DFT results

ZnCoSi2O6 [C2/c]
functional: r²SCAN+U
K_0: 103 GPa

K3AuSi4 [Pmmn]
functional: DFT-r2SCAN
K_0: 24 GPa